When (1,3-cyclohexadiene)(p-cymene)ruthenium adsorbed on a full inhibitor layer of bis(dimethylamino)dimethylsilane (bound by SiMe2(NMe2)2 → SiC4H12N* + C2H6N*; 1.1 per nm²), less one molecule per cell, on bare (100) face of TiN (surface cell area 1.78 nm²) is calculated with rev-vdW-DF2//r2SCAN+rVV10 (remark: not checked against measurements), the energy of molecular adsorption, with negative values meaning bound is -1.13 eV.
We ran r2SCAN+rVV10 on MoF6 adsorbed on hydroxyl-covered (-111) face of monoclinic-phase HfO2 with 2.3 singly coordinated and 2.3 bridging OH species per nm² (surface cell area 1.31 nm²) (remark: not checked against measurements; includes a rearrangement of the surface; the adsorbed molecule has a nearly broken bond; the reference surface relaxed to a lower form) and found that its energy of molecular adsorption, with negative values meaning bound is -2.74 eV.
We ran rev-vdW-DF2//r2SCAN+rVV10 on MoCl5 adsorbed on a full inhibitor layer of pinacolborane (bound by HBpin → BC6H12O2* + ½ H2; 2.7 per nm²) on W (110), bare (surface cell area 1.48 nm²) (remark: not checked against measurements; it binds more strongly between the inhibitors; the adsorbed precursor is ionized, so this holds only at about one per cell) and found that its energy of molecular adsorption, with negative values meaning bound is -1.81 eV.
When MoCl5 adsorbed on a full inhibitor layer of (dimethylamino)trimethylsilane (bound by SiMe3(NMe2) + H* → SiC3H9* + C2H7N; 3.3 per nm²), less one molecule per cell, on OH/H-terminated Si0.5Ge0.5(100) (Si-OH and Ge-H on every dimer, alternating from side to side along the row) (surface cell area 1.22 nm²) is calculated with optB88-vdW//r2SCAN+rVV10 (remark: not checked against measurements; an electron may have moved between the precursor and the surface; one random arrangement of the alloy), the energy of molecular adsorption, with negative values meaning bound is -1.31 eV.
We ran HSE06-D3(BJ)//r2SCAN+rVV10 on Mo(C6H6)2 adsorbed on a full inhibitor layer of acetylacetone (enol) (bound by Hacac + NH2* → C5H7O2* + NH3; 3.4 per nm²) on amorphous Si3N4 with 4.3×10¹⁴ cm⁻² NH2 and 4.3×10¹⁴ cm⁻² NH (surface cell area 1.16 nm²) (remark: not checked against measurements; a structure isn't fully relaxed; one patch of a glass that a learned potential made; the slab has a lower form) and found that its energy of molecular adsorption, with negative values meaning bound is -0.63 eV.
When MoCl5 adsorbed on a full inhibitor layer of (dimethylamino)trimethylsilane (bound by SiMe3(NMe2) → SiC5H14N* + ½ H2; 2.2 per nm²) on Ru (10-10), bare (surface cell area 0.92 nm²) is calculated with r2SCAN+rVV10 (remark: not checked against measurements; r2SCAN+rVV10's magnetism here may be an artefact), the energy of molecular adsorption, with negative values meaning bound is -5.54 eV.
When (cyclopentadienyl)tris(dimethylamido)hafnium adsorbed on a full inhibitor layer of CF3COOH (bound by CF3COOH + OH* → C2O2F3* + H2O; 3.4 per nm²), less one molecule per cell, on amorphous SiO2 with 4.1 OH per nm² (1.45 nm² cell) is calculated with optB88-vdW//r2SCAN+rVV10 (remark: not checked against measurements; one patch of a glass that a learned potential made; the slab has a lower form), the energy of molecular adsorption, with negative values meaning bound is -1.10 eV.
We ran r2SCAN+rVV10 on H2 adsorbed on amorphous MoO3 with 4.1 OH per nm² (a model of molybdenum's native oxide), carrying the product of O-H* + Ru(acac)3 → O-Ru(acac)2* + Hacac (1.46 nm² cell) (remark: not checked against measurements; one patch of a glass that a learned potential made; the precursor's own reaction is doubtful) and found that its energy of molecular adsorption, with negative values meaning bound is -0.07 eV.
We ran rev-vdW-DF2//r2SCAN+rVV10 on bis(cyclopentadienyl)dimethylhafnium adsorbed on a full inhibitor layer of 3-hexyne (bound by hexyne → C6H9* + ½ H2; 2.7 per nm²), less one molecule per cell, on Cu (111), bare (surface cell area 1.48 nm²) (remark: not checked against measurements) and found that its energy of molecular adsorption, with negative values meaning bound is -0.86 eV.
We ran RPBE//r2SCAN+rVV10 on tricarbonyl(trimethylenemethane)ruthenium adsorbed on Mo(110)-(2×1)-O (0.5 ML, threefold hollow sites) (surface cell area 1.12 nm²) (remark: not checked against measurements; a lower, reacted state exists) and found that its energy of molecular adsorption, with negative values meaning bound is 1.43 eV.
When HfCl4 adsorbed on bare (110) face of RuO2 (surface cell area 1.18 nm²) is calculated with rev-vdW-DF2//r2SCAN+rVV10 (remark: this method missed its lab check on desorption; its electronic state is in doubt; r2SCAN+rVV10's magnetism here may be an artefact), the energy of molecular adsorption, with negative values meaning bound is -3.07 eV.
We ran r2SCAN+rVV10 on bis(dimethylamino)dimethylsilane adsorbed on distorted bare cubic TaN(100) surface (surface cell area 1.54 nm²) (remark: not checked against measurements; a structure isn't fully relaxed; the ideal slab's distortion is peculiar to this cell) and found that its energy of molecular adsorption, with negative values meaning bound is -2.52 eV.